Calculations on Hf5SnSb2 (I4/mcm, no. 140) with r2SCAN yield a states at the Fermi level per eV per atom of its element (Hf 5d) of 0.81, a states at the Fermi level per eV per atom of its element (Sn 5s) of 0.005, a states at the Fermi level per eV per atom of its element (Sn 5p) of 0.082, a states at the Fermi level per eV per atom of its element (Sb 5s) of 0.015 and a states at the Fermi level per eV per atom of its element (Sb 5p) of 0.064.
Calculations on ThBi2 (P4/nmm, no. 129) with r2SCAN+rVV10 yield a wavelength (dip in reflectance) of 720 nm and a reflectance (dip in reflectance) of 40 %.
Calculations on ScSeS (C2/m, no. 12) with r2SCAN yield a hydrostatic bulk modulus of 39.3 GPa.
Calculations on Hf3Pd4P4 (Pm, no. 6) with r2SCAN yield a mean Bader basin volume (Hf) of 13.0 Å³, a mean Bader basin volume (Pd) of 17.2 Å³ and a mean Bader basin volume (P) of 18.7 Å³.
Calculations on Pr4NS3Cl3 (P6_3mc, no. 186) with r2SCAN shifted to the HSE06 gap yield a refractive index at long wavelengths of 2.30, an electronic permittivity of 5.27, a refractive index at 589 nm of 2.40, a birefringence at long wavelengths of 0.047, a birefringence at 589 nm of 0.059 and a Abbe number of 18.
Calculations on Y8CTe4S3 (R-3m, no. 166) with r2SCAN yield an electrons per atom (filled shells, Y 4d) of 2.1, an electrons per atom (filled shells, C 2p) of 3.4, a band centre from the Fermi level (filled shells, C 2p) of -2.61 eV, an electrons per atom (filled shells, Te 5s) of 1.6, a band centre from the Fermi level (filled shells, Te 5s) of -12.33 eV and an electrons per atom (filled shells, Te 5p) of 4.6.
Calculations on CsThBS4 (P21/m) with r2SCAN+rVV10 yield a mean Bader basin volume (Cs) of 36.5 Å³, a mean Bader basin volume (Th) of 20.1 Å³, a mean Bader basin volume (B) of 3.8 Å³ and a mean Bader basin volume (S) of 27.9 Å³.
With r2SCAN+U, we obtain for AcCrO4 (I4_1/amd, no. 141) an electron mass (along c) of 1.1 m_e.
With r2SCAN, we obtain for sodium bisulfide (NaSH) (P2_1/m, no. 11) a mean electron mass of 0.38 electron masses.
Calculations on CsKAuSb (P2_1/m, no. 11) with r2SCAN+rVV10 yield a computed least direct gap with spin-orbit coupling of 0.93 eV.
With r2SCAN shifted to the HSE06 gap, we obtain for ytterbium(II) borohydride (Yb(BH4)2) (Fddd, no. 70) a refractive index at 589 nm (along a) of 1.82, a refractive index at 589 nm (along b) of 1.89 and a refractive index at 589 nm (along c) of 1.85.
With r2SCAN, we obtain for Zr6NiRu5 (Immm) a states at the Fermi level per eV per atom of its element (Zr 4d) of 0.31, a states at the Fermi level per eV per atom of its element (Ni 3d) of 0.56 and a states at the Fermi level per eV per atom of its element (Ru 4d) of 0.21.